First-principles data

compound  case  functional  remark  density of states at the Fermi level in cation plane 1 [per eV per cation]  density of states at the Fermi level in cation plane 2 [per eV per cation]  density of states at the Fermi level in cation plane 3 [per eV per cation]  density of states at the Fermi level in cation plane 4 [per eV per cation]  density of states at the Fermi level in cation plane 5 [per eV per cation]  density of states at the Fermi level in cation plane 6 [per eV per cation]
short-circuited Ru(0001)/Hf0.5Zr0.5O2(111)/Ru(0001) capacitor with a polar Pca2_1 film  6 cation planes thick, ordered alloy, hcp Ru strained to fit the film, abrupt single-domain model, polarization counted from cubic fluorite, polarized from bottom to top, with one O vacancy in the outermost layer at the top interface, one per 45 Å², neutral cell, planes counted from the interface that the polarization points away from  r2SCAN+rVV10  not checked against measurements  0.096  0.0056  0.00028  0.00040  0.0082  0.17
short-circuited Ir(110)/Hf0.5Zr0.5O2(001)/Ir(110) capacitor with a polar Pca2_1 film  8 cation planes thick, ordered alloy, fcc Ir strained to fit the film, abrupt single-domain model, polarization counted from cubic fluorite, polarized from bottom to top, with one O vacancy in the outermost layer at the top interface, one per 79 Å², neutral cell, planes counted from the interface that the polarization points away from  r2SCAN+rVV10  not checked against measurements  0.050  0.0041  0.00022  1.6e-05  3.9e-05  0.00048
short-circuited Pt(110)/Hf0.5Zr0.5O2(001)/Pt(110) capacitor with a polar Pca2_1 film  8 cation layers, ordered alloy, fcc Pt strained to match the film, abrupt interfaces, single domain, polarization referenced to cubic fluorite, layers numbered along the polarization direction  r2SCAN+rVV10  not checked against measurements; the electrode is strained by up to 5.7%; an electrode reconstructed  0.034  0.0028  0.00017  1.4e-05  2.1e-05  0.00027
metal-ferroelectric-metal stack of (001)-oriented P4mm BaTiO3 and Al(001) electrodes at zero bias  17 cation planes thick, ending in BaO, fcc Al strained to fit the film, abrupt single-domain model, planes counted from the interface that the polarization points away from  r2SCAN+rVV10  not checked against measurements; an electrode reconstructed  0.010  0.60  0.0067  0.50  0.0064  0.53
metal-ferroelectric-metal stack of (001)-oriented P4mm PbTiO3 and V(001) electrodes at zero bias  16 cation planes thick, ending in TiO2 below and PbO above, bcc V strained to fit the film, abrupt single-domain model, polarized away from the top interface, planes counted from the interface that the polarization points away from  r2SCAN+rVV10  not checked against measurements; the electrode is strained by up to 7.9%  0.089  0.28  0.0080  0.17  0.0025  0.18
short-circuited Mo(110)/Hf0.5Zr0.5O2(001)/Mo(110) capacitor with a polar Pca2_1 film  8 cation planes thick, ordered alloy, bcc Mo strained to fit the film, abrupt single-domain model, polarization counted from cubic fluorite, with Ta in place of all the outermost cations and 1/2 O added for each outermost cation at its top interface, polarized away from the top interface, planes counted from the interface that the polarization points away from  r2SCAN+rVV10  not checked against measurements  0.13  0.0055  0.00023  1.9e-05  3.6e-05  0.00052
Pd(111)/w-GaN(0001)/Pd(111) capacitor in short circuit  MFM stack with abrupt interfaces, single-domain FE of 8 cation layers, FCC palladium strained to the FE lattice, first layer at the contact with P directed away from the metal  r2SCAN+rVV10  not checked against measurements  0.039  0.0060  0.0011  0.00029  0.00059  0.0030
Pt(001)/w-Al0.67Sc0.33N(0001)/Pt(001) capacitor in short circuit  8-cation-layer monodomain film, minority cations ordered in zigzag chains, sharp interfaces, fcc Pt electrodes strained to the film lattice, layer index increasing in the direction of the polarization  r2SCAN+rVV10  not checked against measurements; the electrode is strained by up to 5.8%  0.027  0.0047  0.00054  0.00014  0.00031  0.0010
short-circuited W(110)/Hf0.5Zr0.5O2(001)/W(110) capacitor with a polar Pca2_1 film  8 cation planes thick, ordered alloy, bcc W strained to fit the film, abrupt single-domain model, polarization counted from cubic fluorite, with Al in place of all the outermost cations and 1/2 O removed for each outermost cation at its top interface, polarized toward the top interface, planes counted from the interface that the polarization points away from  r2SCAN+rVV10  not checked against measurements  0.10  0.0062  0.00033  3e-05  8.1e-05  0.0011
Al(111)/w-Al0.67Sc0.33N(0001)/Al(111) capacitor in short circuit  12-cation-layer monodomain film, minority cations ordered in zigzag chains, sharp interfaces, fcc Al electrodes strained to the film lattice, layer index increasing in the direction of the polarization  r2SCAN+rVV10  not checked against measurements; an electrode reconstructed  0.030  0.0038  0.00053  9.7e-05  1.5e-05  3.8e-06
metal-ferroelectric-metal stack of (001)-oriented P4mm BaTiO3 and Pt(001) electrodes at zero bias  9 cation planes thick, ending in TiO2, fcc Pt strained to fit the film, abrupt single-domain model, polarity named as it started, planes counted from the interface that the polarization points away from  r2SCAN+rVV10  not checked against measurements; the film lost most of its polarization as it relaxed  0.16  0.010  0.052  0.00069  0.040  0.00074
a shorted capacitor of tetragonal (P4mm) PbTiO3 (001) between Al(001) electrodes  17 cation planes thick, ending in TiO2, fcc Al strained to fit the film, abrupt single-domain model, planes counted from the interface that the polarization points away from  r2SCAN+rVV10  not checked against measurements  0.30  0.0065  0.32  0.0029  0.25  0.0023